monoclinic CdBe2Se3 [Cc, #9] by PBEsol => calculated smallest direct gap 2.315 eV
orthorhombic Au4Pd3La2 [Fmmm, #69], biaxially strained by -3% in the (100) plane by PET-OMat-S (machine-learned potential) => energy relative to the unstrained cell 25.74 meV/atom, mean in-plane stress, positive in tension -7.093 GPa
FeS [P63/mmc], on the lattice of VS by PBEsol+DMFT => largest lasting moment of a d shell in the paramagnet 1.984 μB, largest instantaneous moment of a d shell 2.451 μB, mass enhancement of the quasiparticles 3.956
hexagonal Sn2AlFe3 [P6/mmm, #191] by PBEsol => volume 16.2 Å³ per atom